According to DFT (PBEsol), W2Ta in P-3m1 has a near-Fermi-level density of states (DOS, window half-width ≈ 0.2 eV) of 0.425 states/eV per atom, a polarization-averaged intraband plasma energy of 7.401 eV, a basal-plane Drude plasma energy ħω_p of 7.375 eV, a Drude plasma energy ħω_p along the c axis of 7.451 eV, a ⟨ρλ⟩ (orientational average) of 8.588 10⁻¹⁶ Ω m² and a ρ_0λ within the basal plane of 8.688 10⁻¹⁶ Ω m².
At the DFT (PBE) level, Cr3Si-type V3Ge shows a near-Fermi-level density of states (DOS, window half-width ≈ 0.2 eV) of 1.483 states/eV per atom.
At the r2SCAN meta-GGA level, WMoN in R3m shows a near-Fermi-level density of states (DOS, window half-width ≈ 0.2 eV) of 0.524 states/eV per atom, a ⟨v_F⟩ of 3.998 10⁵ m/s, a polarization-averaged intraband plasma energy of 4.544 eV, a basal-plane Drude plasma energy ħω_p of 4.874 eV, a Drude plasma energy ħω_p along the c axis of 3.797 eV and a ⟨ρλ⟩ (orientational average) of 11.11 10⁻¹⁶ Ω m².
At the DFT (PBE) level, antifluorite Be2B in Fm-3m shows a near-Fermi-level density of states (DOS, window half-width ≈ 0.2 eV) of 0.250 states/eV per atom, a ⟨v_F⟩ of 9.581 10⁵ m/s, an isotropic shear modulus μ (Hill approximation) of 113.3 GPa, a polycrystalline Young's modulus (Hill) of 270.0 GPa, a C11 of 266.0 GPa and a C12 of 85.80 GPa. In the lab, it shows a shear modulus of 123 GPa (ceramic, ultrasonic velocity).